Calculated properties

1. ZnSn$_3$ [P6$_3$/mmc, #194]: PBE+D3 formation energy 0.11 eV/atom
2. ordered Cd$_{0.8}$Zn$_{0.2}$O [R$\bar{3}$m, #166], +1.6% biaxial strain in the (0001) plane: PBEsol strain normal to the (0001) plane -1.673 %